We ran DFT (r2SCAN) on a neutral V-on-Mo antisite (site 1 of 3) in TaVMo6 (P4/mmm) (32-atom cell, from the pure elements) and found that its formation energy is -0.15 eV.

When a neutral vacancy on the Mg sublattice in Co2RuMgC (P4/mmm) (30-atom supercell, referenced to the pure elements) is calculated with DFT (r2SCAN) (remark: doubtful: it includes the strain energy of another functional's geometry), the formation energy is 2.77 eV.

We ran DFT (PBEsol) on a neutral vacancy on the Pd sublattice (next to 6 Cu and 6 Pd) in Cu2Pd7 (P-31m) (supercell size: 27 atoms, chemical potential limit: Pd-rich) and found that its formation energy is 1.52 eV.

When neutral Pd on the Bi site in BiPdMg2 (P4/mmm) (32-atom supercell, referenced to the pure elements) is calculated with r²SCAN+SOC (remark: doubtful: it includes the strain energy of another functional's geometry), the formation energy is -1.34 eV.

When a neutral Au self-interstitial in Sn8InCuAu6 (P-3m1) (48-atom supercell, referenced to the pure elements) is calculated with r²SCAN+SOC (remark: doubtful: it includes the strain energy of another functional's geometry), the formation energy is -0.61 eV.

We ran DFT (r2SCAN) on a neutral interstitial O atom in Al8IrHf2 (P4/mmm) (33-atom supercell, referenced to the pure elements) and found that its formation energy is -3.31 eV.

We ran DFT (PBEsol) on neutral Sb on the Ge site in GaGeSb (P-3m1) (24-atom supercell, referenced to the pure elements) and found that its formation energy is 0.56 eV.

We ran DFT (PBEsol) on a neutral vacancy on the Ni sublattice in NiCoRuV (Pmmm) (32-atom supercell, referenced to the pure elements) and found that its formation energy is 2.60 eV.

When a neutral vacancy on the In sublattice (14-fold site) in In6Pd6Ca (C2/m) (26-atom supercell, referenced to the pure elements) is calculated with BEEF-vdW (remark: doubtful: it includes the strain energy of another functional's geometry), the formation energy is 1.28 eV.

We ran DFT (r2SCAN) on a neutral vacancy on the Th sublattice in ThRb2Cl2I4 (C2/m) (36-atom supercell, referenced to the pure elements) and found that its formation energy is 10.03 eV.

When a neutral vacancy on the Pt sublattice (next to 8 Pt, 2 W and 2 Zn) in ZnPt6W (P4/mmm) (32-atom supercell, referenced to the pure elements) is calculated with r²SCAN+SOC (remark: doubtful: it includes the strain energy of another functional's geometry), the formation energy is 1.52 eV.

When neutral B on the Sb site (site 2 of 3) in B6P2AsSb3 (P3m1) (48-atom supercell, referenced to the pure elements) is calculated with DFT (r2SCAN), the formation energy is 1.47 eV.

When a neutral vacancy on the O sublattice (2-fold site) in Al3PO7 (R3m) (33-atom supercell, referenced to the pure elements) is calculated with vdW-DF-C09, the formation energy is 4.58 eV.

We ran r²SCAN+SOC on a neutral Te self-interstitial in Zn5HgSe3Te3 (P3m1) (36-atom supercell, referenced to the pure elements) (remark: doubtful: it includes the strain energy of another functional's geometry) and found that its formation energy is 2.18 eV.

We ran DFT (PBEsol) on a neutral Zr vacancy in ZrNbCN (P3m1) (36-atom cell, from the pure elements) and found that its formation energy is 5.27 eV.

When a neutral vacancy on the Sr sublattice (9-fold site) in PdSr3Ba (I4mm) (25-atom supercell, referenced to the pure elements) is calculated with DFT (PBEsol), the formation energy is 1.28 eV.

We ran rMS-RPBEl on a neutral vacancy on the Pt sublattice (site 1 of 5) in Pt12HfSc3 (P4/mmm) (32-atom supercell, referenced to the pure elements) (remark: doubtful: it includes the strain energy of another functional's geometry) and found that its formation energy is 2.49 eV.

We ran hybrid DFT (HSE06) on a neutral O self-interstitial in Ba3SbO6 (R-3) (30-atom supercell, referenced to the pure elements) (remark: doubtful: it includes the strain energy of another functional's geometry) and found that its formation energy is -1.42 eV.

We ran DFT (PBEsol) on a neutral interstitial C atom in Pd3Pt12Ru (P4/mmm) (32-atom supercell, referenced to the pure elements) (remark: doubtful) and found that its formation energy is 1.77 eV.

When neutral Ta on the Nb site in ordered Ta0.5Nb0.5W3 (P4/mmm) (32-atom supercell, referenced to the pure elements) is calculated with r²SCAN+rVV10, the formation energy is -0.11 eV.

We ran DFT (r2SCAN) on a neutral vacancy on the Si sublattice (site 4 of 4) in Sn2Si4C3Ge3 (P1) (24-atom supercell, referenced to the pure elements) and found that its formation energy is -0.19 eV.

When a neutral vacancy on the Ir sublattice in IrYGe (Pnma) (24-atom supercell, referenced to the pure elements) is calculated with DFT (r2SCAN), the formation energy is 2.09 eV.

When neutral As on the Se site (site 2 of 3) in Y6AsSe5 (C2/m) (36-atom supercell, referenced to the pure elements) is calculated with DFT (r2SCAN), the formation energy is 0.08 eV.

We ran DFT (PBEsol) on a neutral In vacancy (next to 6 Ag and 2 In) in Sr3Ag8In3 (C2/m) (28-atom cell, from the pure elements) and found that its formation energy is 1.15 eV.

We ran PET-OMat-S (machine-learned potential) on a neutral Zn-on-Pd antisite (next to 4 Mo and 8 Pd) in MoPd6Zn (P4/mmm) (32-atom cell, from the pure elements) and found that its formation energy is -0.10 eV.

When a neutral vacancy on the Bi sublattice in BiCuBaTe3 (P-1) (36-atom supercell, referenced to the pure elements) is calculated with PET-OMat-S+D3(BJ) (machine-learned potential), the formation energy is 1.87 eV.

We ran r²SCAN+D3(BJ) on a neutral Ga vacancy (3-fold site) in Ga2Al4N3P3 (Cm) (24-atom cell, from the pure elements) and found that its formation energy is 4.92 eV.

When a neutral Zr self-interstitial in Al5ZrSc2 (I4/mmm) (32-atom supercell, referenced to the pure elements) is calculated with DFT (r2SCAN), the formation energy is 2.31 eV.

When a neutral B interstitial in Mg2RuPt9 (P4/mmm) (24-atom cell, from the pure elements) is calculated with DFT (LDA) (remark: doubtful: it includes the strain energy of another functional's geometry), the formation energy is -0.15 eV.

When a neutral Hf self-interstitial in ZrHf2S4Se2 (P3m1) (36-atom supercell, referenced to the pure elements) is calculated with DFT (r2SCAN) (remark: doubtful: it includes the strain energy of another functional's geometry), the formation energy is -1.44 eV.

We ran DFT (PBEsol) on neutral Au on the Sc site in AuNi2Sc (P4/mmm) (32-atom supercell, referenced to the pure elements) and found that its formation energy is 2.06 eV.

When a neutral O vacancy (site 1 of 3) in SrIrZnO5 (C2/c) (32-atom cell, from the pure elements) is calculated with DFT (LDA) (remark: doubtful: it includes the strain energy of another functional's geometry), the formation energy is 3.05 eV.